cubic Y₂O₃, N replacing O adjacent to an Y monovacancy, charge +1, spin 1/2, on the Y site with 6 O at a mean 2.28 Å, about C1 symmetry, nucleus: Y with 6 O at 2.21 to 2.43 Å and 1 N at 2.87 Å, 2.87 Å from the atom with the most spin by r²SCAN on HSE06 geometries (remark: the isotropic part lacks core polarization) => isotropic HFCC of ⁸⁹Y 4.04 MHz, anisotropic ⁸⁹Y hyperfine parameter b (A∥ = a + 2b) -0.43 MHz
HfSiO₄ [I4₁/amd], Si on the Hf site adjacent to Y replacing Hf, charge -2, spin 1/2, about C1 symmetry, nucleus: Y with 8 O at 2.18 to 2.39 Å, part of the defect, 3.2 Å from the atom with the most spin by DD-PBE0 on HSE06 geometries (remark: the isotropic part lacks core polarization) => isotropic HFCC of ⁸⁹Y -0.95 MHz, anisotropic ⁸⁹Y hyperfine parameter b (A∥ = a + 2b) -0.14 MHz
alpha-Al₂O₃ [R3̄c], Mg replacing Al adjacent to Y replacing Al, charge +2, spin 3/2, about C1 symmetry, nucleus: Y with 8 O at 2.07 to 3.00 Å, part of the defect, 3.05 Å from the atom with the most spin by DD-PBE0 on HSE06 geometries (remark: the isotropic part lacks core polarization) => isotropic HFCC of ⁸⁹Y -6.88 MHz, anisotropic ⁸⁹Y hyperfine parameter b (A∥ = a + 2b) -1.20 MHz